Calculated properties

low-density amorphous structure of InGaZnO4 at 5.24 grams per cubic centimetre, In atom (bonded to 5 O; 2.57 Å from the defect) at interstitial H (charge +1; as a hydroxyl; nearest metals Ga at 2.4 Å, In at 2.6 Å, Zn at 3.2 Å, Zn at 3.4 Å and Ga at 3.8 Å) / r²SCAN (remark: not checked against measurements; a learned potential made the glass; the structure isn't a minimum in HSE06; without the cell's charged background, about 0.2 eV higher per unit of positive charge; with the core hole its sign may differ) / initial-state In 1s core-level shift (CLS) from the mean In binding energy in the defect-free film: 0.28 eV / defect-induced initial-state shift in the In 1s binding energy of the same atom: 0.30 eV